First-principles data

compound; space group; theory; average volume per atom [A^3/atom]
Li₃NbTe₂S₂; Cmm2, no. 35; GGA-PBEsol; 31